DFT results

Q: What does DFT (r2SCAN) give for a (11-20)-oriented surface of Hf2NiCu3Al2 (P3m1) (8.3 Å film)?
A: The density of states within about 0.2 eV of the Fermi level is 0.671 states/eV per atom.

Task: estimate the PBEsol+DMFT result for a neutral copper interstitial defect (Cu(i)) in BaFeS2O8 (P-3) (36-atom cell).
Answer: largest lasting moment of a d shell in the paramagnet 3.889 μB and largest instantaneous moment of a d shell 3.905 μB